First-principles data

DFT-r2SCAN gives Ba4PdPt3 (Pmm2) an elastic constant (C44) of 21.5 GPa, an elastic constant (C55) of 16.8 GPa and an elastic constant (C66) of 19.4 GPa.
DFT-r2SCAN predicts that La5Al2Ge (I4/mcm) has a nearest neighbours (Al–Al) of 2.83 Å, a nearest neighbours (La–La) of 3.11 Å and a nearest neighbours (La–Ge) of 3.25 Å.
r²SCAN+rVV10 gives Sr2LaIn2Sb4 (C2/m) an interband ε2 (3 eV) of 15 and an interband ε2 (5 eV) of 8.0.
r²SCAN+U gives Zn2CoWO6 (R3) a hole mass (in the ab plane) of 3.0 m_e and a hole mass (along c) of 7.8 m_e.
DFT-r2SCAN predicts that BaCu(CO3)2 (P-1) has a bulk over shear modulus of 2.25, a longitudinal sound speed of 3.98 km/s, a transverse sound speed of 2.10 km/s, a mean sound speed of 2.35 km/s, a Debye temperature of 296 K and a minimum lattice thermal conductivity of 0.82 W/(m K).
DFT-r2SCAN gives L11 NiCu (R-3m) a formation energy of 0.04 eV/atom.
DFT-r2SCAN gives Ca6Ag2Al (Fmmm) a plasma frequency of 2.85 eV, a rms Fermi velocity of 4.29 ×10⁵ m/s, a resistivity times mean free path of 28.5 ×10⁻¹⁶ Ω m², a lowest plasma frequency of 2.12 eV, a highest plasma frequency of 3.85 eV and a resistivity times mean free path along best axis of 17.3 ×10⁻¹⁶ Ω m².
DFT-r2SCAN gives Ca2Ni4InSn3 (P-4m2) a states at Fermi level with spin-orbit coupling of 0.59 per eV per atom.
r²SCAN+rVV10 gives RbK2PbCl5 (Immm) an electron mass (along a) of 0.12 m_e and an electron mass (along b) of 4.2 m_e.
DFT-r2SCAN predicts that LaCu2Sn (Pmmn) has a permittivity at 633 nm (ε1) of -1.7 and a permittivity at 633 nm (ε2) of 14.
r²SCAN+rVV10 gives SrRh4Bi12 (Im-3) a states at the Fermi level per eV per atom of its element (Sr 4d) of 0.18, a states at the Fermi level per eV per atom of its element (Rh 4d) of 0.65, a states at the Fermi level per eV per atom of its element (Bi 6s) of 0.076 and a states at the Fermi level per eV per atom of its element (Bi 6p) of 0.29.
DFT-r2SCAN gives K2Am2Ti3O10 (Fmm2) a net magnetic moment of 0.71 μB/atom.